Simulation summary

| Compound | Space group | System | Functional | Nearest-neighbor distance averaged over all atoms [Å] | Slab thickness between the outermost nuclei [Å] | Shortest interatomic distance [Å] |
|---|---|---|---|---|---|---|
| orthorhombic BaCu2HfSe4 | I222, no. 23 | (100) surface plane, 12.6-Å-thick slab | HSE06 hybrid DFT | 2.538 | 13.08 | 2.334 |
| D022 MoNi3 | I4/mmm, no. 139 | (100) surface plane, 3.5-Å-thick slab | r2SCAN meta-GGA | 2.402 | 1.789 | 2.386 |
| tetragonal Fe5Co3PtNi | P4mm, no. 99 | (110) surface plane, 3.8-Å-thick slab | r2SCAN meta-GGA | 2.395 | 2.139 | 2.332 |
| trigonal Cd3S2Te | P3m1, no. 156 | (11-20) surface plane, 8.5-Å-thick slab | HSE06 hybrid DFT | 2.541 | 7.571 | 2.466 |
| tetragonal BeTl2SiTe4 | I-42m, no. 121 | (100) surface plane, 4.2-Å-thick slab | HSE06 hybrid DFT | 2.703 | 2.643 | 2.504 |
| orthorhombic gallium (Ga) | Cmcm, no. 63 | (010) surface plane, 12.0-Å-thick slab | r2SCAN meta-GGA | 2.723 | 10.07 | 2.691 |
| orthorhombic lead dioxide (PbO2) | Pnma, no. 62 | (100) surface plane, 4.1-Å-thick slab | r2SCAN meta-GGA | 2.205 | 2.131 | 2.205 |
| rock-salt plutonium monoantimonide | - | (001) surface plane, 9.2-Å-thick slab | DFT (PBEsol) | 3.044 | 6.290 | 3.008 |